Simulation summary

## Ba2AgCuTe2F2 (P-4m2), at 3 GPa
PBEsol results
remark: doubtful
ε∞ (isotropic average): 6.983
long-wavelength refractive index n∞ averaged over polarisation directions: 2.643